Simulation summary

formula & space group & case & functional & remark & calculated band gap [eV] & experimental value \\
\hline
YTi₂Co₂ & No. 139 & - & HISS & - & 0.00 & - \\
W₆Mo & No. 69 & (010) surface, d_slab = 8.9 Å & hybrid DFT (HSE06) & - & 0.00 & - \\
Ac₂S₂Te & No. 164 & (112̄0) surface, d_slab = 9.7 Å & HISS & - & 2.99 & - \\
VPd₂Zn & No. 123 & - & hybrid DFT (HSE06) & - & 0.00 & - \\
YPdAs & No. 62 & (100) surface, d_slab = 3.5 Å & HISS+SOC & - & 0.47 & - \\
Mo₈C₃P & No. 89 & - & hybrid DFT (HSE06) & - & 0.00 & - \\
La3Zn2 & I4/mmm & (101) surface, 3.7 Å film & r2SCAN+rVV10 & - & 0.00 & - \\
NaSO₂Br & No. 11 & (010) surface, d_slab = 8.2 Å & hybrid DFT (HSE06) & - & 2.39 & - \\
RhPt8Pd2 & C2/m & (001) surface, 11.9 Å film & DFT (r2SCAN) & - & 0.00 & - \\
bismuth indate & No. 161 & - & HSE12s & - & 4.35 & - \\
NiC₄N₂H₈O₄ & No. 12 & - & HSEsol & - & 3.37 & - \\
Hf₅S₅Se₃Te₂ & No. 8 & nanosheet, 2 monolayers & r2SCAN+D3(BJ) & - & 0.37 & - \\
Ru2NiAl3 & P4/mmm & (101) surface, 8.4 Å film & DFT (PBEsol) & - & 0.00 & - \\
Sr₂Al₃ & No. 63 & - & hybrid DFT (HSE06) & - & 0.00 & - \\
AlB2-type ScZn₂ & - & (112̄0) surface, d_slab = 10.7 Å & hybrid DFT (HSE06) & - & 0.00 & - \\
HfMoGe & No. 62 & - & DFT (r2SCAN) & - & 0.00 & - \\
SrH₄N₂ & No. 141 & (110) surface, d_slab = 7.7 Å & hybrid DFT (HSE06) & - & 3.74 & - \\
Sc₆Rh₅Ge & No. 71 & - & hybrid DFT (HSE06) & - & 0.00 & - \\
STO & No. 148 & (112̄0) surface, d_slab = 5.4 Å & DFT (r2SCAN) & - & 3.89 & bulk SrTiO3 (Pm-3m): band gap = 3.2 eV (298 K) \\
Ti₂RhSi₂ & No. 127 & (100) surface, d_slab = 12.2 Å & hybrid DFT (HSE06) & - & 0.00 & - \\
RuFeP₄ & No. 10 & - & DFT (LDA) & - & 0.22 & - \\
ZrNi₅B₂ & No. 71 & - & HSE03 & - & 0.00 & - \\
lanthanum dititanate & No. 12 & (110) surface, d_slab = 17.3 Å & HISS & - & 6.13 & bulk La2Ti2O7 (P21): optical gap = 4.0 eV \\
SbInSeTe₂ & No. 160 & - & PBEsol+D3(BJ) & doubtful: the gap is so narrow that the bands may be crossed or inverted & 0.12 & - \\